Crystal  Case  Method  Remark  Static sublimation energy (no vibrations) [kJ/mol]  Sublimation enthalpy at 298 K [kJ/mol]  Energy to separate the crystal into unrelaxed molecules [kJ/mol]  Energy change of a free molecule on relaxing from its shape in the crystal [kJ/mol]
solid Fe(C6H4N)(C5H5) (C6H4N has SMILES [N-]=C=C1C=CC=C1)  crystalline molecular solid of P212121 symmetry, 4 formula units per primitive unit cell  rev-vdW-DF2  this method missed its lab check on differences between like compounds; this functional's sublimation energies depend on the pseudopotentials  101.5  95.9  102.8  -1.3